Computed values

| Formula | Symmetry | Case | Method | Remark | Result |
|---|---|---|---|---|---|
| BC8 silicon | - | W substitutional (WSi), 1 in every 64 substituted | DFT (PBEsol) | doubtful: the moment doesn't fit the electron count, so bands are partly filled on this k-mesh | total magnetic moment per cell 1.733 μB; largest atomic spin magnetic moment 0.640 μB |
| sodium hexafluorovanadate(III) (Na3VF6) | P21/c, monoclinic | Mg incorporated on the vanadium sublattice (Mg_{V}), 1 in every 4 substituted | r2SCAN+D3(BJ) | - | total magnetic moment per cell 5 μB; largest atomic spin magnetic moment 1.431 μB |
| ReTl2Cl6 | Fm-3m, cubic | Zn incorporated on the Tl sublattice (ZnTl), 1 in every 8 substituted | SCAN+rVV10 | not the ground state | total magnetic moment per cell 11 μB; largest atomic spin magnetic moment 2.358 μB |
| In2NiGeO6 | R3, rhombohedral | Al incorporated on the Ge sublattice (AlGe), 1 in every 4 substituted | r2SCAN+rVV10 | - | total magnetic moment per cell 7 μB; largest atomic spin magnetic moment 1.673 μB |
| B-vanadia | - | C incorporated on the O sublattice (C_{O}) (site 1 of 3), dopant: C, 10% | DFT (PBEsol) | doubtful: the moment doesn't fit the electron count, so bands are partly filled on this k-mesh | total magnetic moment per cell 1.879 μB; largest atomic spin magnetic moment 0.709 μB |
| ZnBa2O3 | C2/c, monoclinic | Mn incorporated on the Zn sublattice (MnZn), 1 in every 4 substituted | DFT (r2SCAN) | - | total magnetic moment per cell 5 μB |
| AlGa3P2Sb2 | C2, monoclinic | neutral Ga antisite on the Sb site (GaSb), supercell size: 32 atoms | DFT (PBEsol) | doubtful | total magnetic moment per cell 0.214 μB; largest atomic spin magnetic moment 0.028 μB |
| CdMgRb2F6 | P4/mmm, tetragonal | neutral vacant Rb site (VRb), supercell size: 40 atoms | r2SCAN+D3(BJ)-ATM | doubtful: the moment doesn't fit the electron count, so bands are partly filled on this k-mesh | total magnetic moment per cell 0.602 μB; largest atomic spin magnetic moment 0.048 μB |
| Al2B5N7 | R3m | Zn substituting for B (site 2 of 5), 5% Zn | TASK | - | total magnetic moment per cell 1.017 μB; largest atomic spin magnetic moment 0.219 μB |
| rubidium calcium hydride (RbCaH3) | Pm-3m, cubic | Y incorporated on the Ca sublattice (YCa), dopant: Y, 25% | DFT (PBEsol) | doubtful | total magnetic moment per cell 0.111 μB; largest atomic spin magnetic moment 0.019 μB |
| In3Al3P5Sb | Pm | Fe substituting for Al (site 3 of 3), 1 in 6 | DFT (r2SCAN) | doubtful: the moment doesn't fit the electron count, so bands are partly filled on this k-mesh | total magnetic moment per cell 4.331 μB; largest atomic spin magnetic moment 3.448 μB |
| Sn2Ni2BaO7 | I4/mmm, tetragonal | N incorporated on the O sublattice (NO) (6-fold site), 1 in every 14 substituted | DFT (r2SCAN) | not the ground state | total magnetic moment per cell 7 μB; largest atomic spin magnetic moment 1.579 μB |